Simulation summary

- reaction Cu(hfac)2* + H* → Cu(hfac)* + Hhfac* on Al-terminated θ-CuAl2(001) precovered with 10.9 H per nm², 1.83 nm² cell, Hhfac: hexafluoroacetylacetone (enol), hfac: hexafluoroacetylacetonate: r²SCAN+rVV10//rev-vdW-DF2 (remark: the same calculation in rev-vdW-DF2 missed its lab check on clean surfaces' barriers; the surface itself rearranges; the layer rearranges into a higher form than its reference, and a lower one may exist; it may split as it lands; only an estimate, as no saddle converged) activation barrier with respect to the separately adsorbed reactants 0.61 eV
- HfF4* + H* → HfF3* + HF* on the Si-terminated HfSi(210) surface (b < c < a): RPBE//rev-vdW-DF2 activation barrier with respect to the separately adsorbed reactants 1.70 eV
- reaction PtCl2(CO)2* + Si* → PtCl(CO)2* + SiCl* on Si-terminated PtSi(011) (axes b < a < c) precovered with 15.8 Si per nm², in-plane cell area 1.58 nm²: RPBE//rev-vdW-DF2 (remark: the surface itself rearranges; an adsorbed state may be short-lived; the search may have missed a lower arrangement of the layer; a lower path, on which other bonds change too, may exist; the barrier may be too low, as DFT didn't follow the whole path; DFT didn't follow the whole path; further bonds break past the saddle) activation barrier with respect to the separately adsorbed reactants 1.19 eV
- elementary step cyclo[CCH2CH2CHCHCH2CHCH]* + O* -> cyclo[CCH2CH2CHCCH2CHCH]* + OH* on the Rh(100) surface: RPBE//rev-vdW-DF2 activation barrier with respect to the separately adsorbed reactants 1.23 eV